Computed values

DFT (PBEsol) run on HfGa2CdO6(11-20) slab (P-3m1), 5.1 Å film finished: electron affinity = 3.8 eV
HISS run on tungsten ditelluride (P-6m2) (remark: doubtful) finished: mean electron mass = 0.40 m_e
r2SCAN+SOC run on HfYN2(11-20) slab (R-3m), 8.2 Å film finished: work function = 2.8 eV
PBEsol+DMFT run on Al2Au4Mn (I4/mmm), Mg-for-Mn substitution, 1 in 4 finished: largest lasting moment of a d shell in the paramagnet = 3.547 μB, largest instantaneous moment of a d shell = 3.678 μB
PET-OMAD-S (machine-learned potential) run on LuLaS3 (Pnma) finished: energy of formation = -2.0 eV/atom
PET-OMat-S (machine-learned potential) run on MnMoWV (F-43m), neutral vacancy on the Mo sublattice, 32-atom cell, from the pure elements finished: defect formation energy = 2.2 eV
PET-OMat-S (machine-learned potential) run on AlZnV4C2(11-20) slab (P-6m2), 5.8 Å film finished: surface energy = 2.7 J/m2
DFT (r2SCAN) run on NaMnBi (P4/nmm), neutral Bi vacancy, 24-atom cell, from the pure elements (remark: doubtful: it includes the strain energy of another functional's geometry) finished: defect formation energy = 2.7 eV
rev-vdW-DF2 run on Ba4SrAu5 (P4/mmm) finished: density of states within about 0.4 eV of the Fermi level = 0.696 states/eV per atom
PBEsol+DMFT run on Fe5Ni3 (Cmmm) finished: largest lasting moment of a d shell in the paramagnet = 1.797 μB, largest instantaneous moment of a d shell = 2.366 μB
DFT (r2SCAN) run on Sn3Pd4Sr2As (P-4m2), neutral native Sr interstitial, 30-atom cell finished: largest shift of a host atom = 2.512 Å
BEEF-vdW run on Ni3PdSr2As4 (P-4m2), neutral vacancy on the Ni sublattice (4-fold site), 30-atom cell, from the pure elements (remark: doubtful: it includes the strain energy of another functional's geometry) finished: defect formation energy = 0.4 eV
MACE-MPA-0 (machine-learned potential) run on lithium oxide(001) slab (P42/mnm), 12.2 Å film finished: surface energy = 1.2 J/m2
r2SCAN+rVV10 run on ZnV2N(10-10) slab (P63/mmc), 7.4 Å film finished: density of states within about 0.2 eV of the Fermi level = 0.751 states/eV per atom
HSE06+BSE run on Ag3FrS2 (P-3m1) finished: median energy of the optical transitions = 4.972 eV
DFT (PBEsol) run on SnLaMg (P63/mmc) finished: lattice constant a = 4.860 Å, lattice constant c = 16.00 Å
PET-MAD-S 1.6 (machine-learned potential) run on Mg2B (P-3m1) finished: lowest optical phonon at the zone centre (negative if imaginary) = 69.06 cm⁻¹
PBEsol+U+SOC run on Mn2MgF6(0001) slab (R-3), 10.1 Å film finished: net moment = 1.1 μB/atom
hybrid DFT (HSE06) run on Zn3Ca2Ge(110) slab (Pmc21), 3.8 Å film (remark: doubtful: it includes the strain energy of another functional's geometry) finished: surface energy = 1.1 J/m2
MACE-MPA-0 (machine-learned potential) run on Al2In2BAs5 (R3m) finished: energy of formation = -0.1 eV/atom
MACE-MPA-0 (machine-learned potential) run on MnZr4(110) slab (I4/m), 11.0 Å film finished: surface energy = 1.3 J/m2
DFT (r2SCAN) run on GaIn7Se8, atomically thin sheet finished: calculated widest gap near the Fermi level = 1.931 eV, calculated gap between filled and empty levels = 1.931 eV
r2SCAN+rVV10 run on Sn6Co4Y(001) slab (I-42m), 9.3 Å film finished: density of states within about 0.2 eV of the Fermi level = 0.649 states/eV per atom
hybrid DFT (HSE06) run on Zn3Cd2S5 (Cm) finished: shortest distance between two atoms = 2.335 Å
DFT (PBEsol) run on InMg7 (Fm-3m) (remark: doubtful) finished: density of states within about 0.4 eV of the Fermi level = 0.414 states/eV per atom
hybrid DFT (HSE06) run on CsKPdH2 (I4mm), (110) surface, 12.0 Å film finished: electron affinity = 1.3 eV
AM05 run on AgRh2Ba4 (I-42d), In-for-Ag substitution, 1 in 4 (remark: doubtful: it includes the strain energy of another functional's geometry) finished: substitution energy = 0.1 eV
r2SCAN+D3(BJ)-ATM run on CaYRh2 (P4/mmm), (110) surface, 9.5 Å film finished: density of states within about 0.2 eV of the Fermi level = 0.642 states/eV per atom
DFT (PBEsol) run on BaCu2S2 (Pnma) finished: energy of formation = -1.0 eV/atom
DFT (PBEsol) run on Co2Fe2Ge (R-3m) finished: transverse speed of sound in a polycrystal = 3.177 km/s, elastic Debye temperature = 473.2 K
DFT-LDA run on Zn4Ni2Y, (100)-oriented film, about 10 Å thick (on the ordered crystal's own axes) finished: work function = 4.3 eV
WC run on Ag2CuAu (P4/mmm) finished: density of states within about 0.4 eV of the Fermi level = 0.282 states/eV per atom